InP, point defect Ga_In, at the defect's most favorable μ limit by r2SCAN+rVV10 with HSE06 band edges => defect formation energy of the 0 charge state for E_F at the valence band edge 0.18 eV
SrZnF4 (101) surface in I41/a, outermost layer SrF, subsurface F, from the bulk band edges by r²SCAN => ionization energy 7.12 eV
Ba2MgC6O6N6 in R-3, point defect Ba_Mg by r2SCAN with HSE06 band edges => number of unpaired spins in charge state +1 1, number of unpaired spins in charge state 0 0.00
Hf2Ru3Sb2 in R3m, (01-12) surface, ending in Ru over 2 Hf, from the bulk band edges by HSE06 => E_vac − E_CBM 2.67 eV
LaCuTeS in P21/c, point defect Va_Cu by r2SCAN with HSE06 band edges => (0/1-) CTL above the VBM 0.01 eV, (0/1-) CTL below the CBM 1.05 eV
Rb2CrF5 (101) surface in Pnma, outermost layer Rb, subsurface 2 F by r2SCAN+U => outward relaxation of surface Rb atoms relative to the slab center -0.21 angstrom
Ba5SrO6 (10-1) surface in C2/m, outermost layer Ba5SrO6, subsurface Ba5SrO6, from the bulk band edges by r²SCAN => E_vac − E_CBM 0.89 eV
Rb3PdH5 in P4/mbm, point defect Cu_i by r2SCAN with HSE06 band edges => (0/1-) CTL above the VBM 3.49 eV, (0/1-) CTL below the CBM 0.31 eV